Within hybrid DFT (HSE06), an interface-adjacent O vacancy for o-HfO2(100) on a-Al2O3 (mixed Al/Hf coordination (2 Al, 1 Hf), 1.0 Å inside a-Al2O3 from interface 2) (remark: one site in one model; a lower structure may be missing; this method missed its lab check) is found to have a transition level above valence band of orthorhombic HfO2 (+2/+1) of 3.43 eV, a transition level below conduction band of orthorhombic HfO2 (+2/+1) of 2.60 eV, a transition level above valence band of amorphous Al2O3 (+2/+1) of 2.97 eV and a transition level below conduction band of amorphous Al2O3 (+2/+1) of 2.47 eV.

(V_O + N) near the interface of amorphous SiO2 with overlying orthorhombic HfO2(100) (depth into orthorhombic HfO2 from interface 1: 0.7 Å) was studied in HISS (remark: one site in one model; the same calculation in HSE06 missed its lab check), where its transition level above valence band of orthorhombic HfO2 (+2/+1) equals 3.03 eV, its transition level above valence band of orthorhombic HfO2 (+1/0) equals 3.39 eV and its transition level above valence band of orthorhombic HfO2 (0/-1) equals 3.73 eV.